- Q³ α-cristobalite SiO2(101) surface (4.9 SiOH nm⁻²), band of the Si-O stretch of OH bonded to Si (mixed with the motion of the slab's own bonds; the lower in wavenumber of 2 such; one mode per cell) at the reacting site before the step O-HfCl3* + N2H4 → O-HfCl2(NHNH2)* + HCl (earlier: HfCl4 binds at O-H and loses Cl as HCl), supercell cross-section 1.6 nm²: r²SCAN+rVV10 average length of the stretching bonds 1.634 angstrom, Cartesian force constant of the bonded pair projected onto the bond axis 25.3 eV/Å², portion of the band attributable to the stated motion 72 %